DFT results

formula & method & log10 of the contact resistivity in Ω cm² \\
\hline
As_Si at the a-Ti$_{0.50}$Si$_{0.50}$/Si contact (plane 3, site 4, 4 Si neighbours, sample 14) & a tunnelling model on r²SCAN (VASP, relaxed) & -9.32 \\
Ga substituting for Si on the film side of the interface between Si and amorphous Ti$_{0.50}$Si$_{0.50}$ (sample 11, site 1, coordinated by 6 Ti and 2 Si) & a tunnelling model on r²SCAN (VASP, relaxed) & -8.84 \\